Simulation summary

| formula | symmetry | method | remark | result |
|---|---|---|---|---|
| HgZn3S4 | I-42m | HSE06 | - | calculated least direct gap 2.42 eV |
| O$_6$RhSr$_2$Ta | P2$_1$/c, no. 14 | HSE06 | - | calculated least direct gap 3.15 eV |
| Cd$_2$Cl$_2$O | P$\bar{3}$m1, no. 164 | r²SCAN+rVV10 | - | calculated least direct gap 1.77 eV |
| Se$_2$TeZn$_3$ | P3m1, no. 156 | HSE06 | - | calculated least direct gap 1.56 eV |
| SbO(AsO4) | Pnma | HSE06 | - | calculated least direct gap 3.41 eV |
| CF$_2$HoSc | P3m1, no. 156 | HSE06 | 4f levels left out | calculated least direct gap 2.31 eV |
| half-Heusler PtSbSc | F$\bar{4}$3m, no. 216 | HSE06 | - | calculated least direct gap 1.31 eV |
| AsLa$_3$S$_3$ | Pnma, no. 62 | HSE06 | - | calculated least direct gap 0.91 eV |
| AgAl$_2$CuTe$_4$ | I$\bar{4}$2m, no. 121 | HSE06+D3 | - | calculated least direct gap 1.65 eV; density 5.52 g/cm³; energy above competing phases 23 meV/atom |
| CuGaSiTe$_4$ | I$\bar{4}$, no. 82 | HSE06 | - | calculated least direct gap 2.08 eV |
| cubic FLaO | F$\bar{4}$3m, no. 216 | HSE06 | - | calculated least direct gap 6.73 eV |
| r-BS | - | HSE06 | - | calculated least direct gap 4.37 eV |
| BrClO$_2$Y$_2$ | R3m, no. 160 | r2SCAN | - | calculated least direct gap 4.80 eV |
| O$_2$PoY$_2$ | C2/c, no. 15 | HSE06 | - | calculated least direct gap 2.04 eV; density 6.97 g/cm³; energy above competing phases -109 meV/atom |
| BrNbO$_2$ | P2$_1$/m, no. 11 | HSE06 | - | calculated least direct gap 2.88 eV |
| Li$_2$O$_4$W | Fd$\bar{3}$m, no. 227 | HSE06 | - | calculated least direct gap 6.39 eV |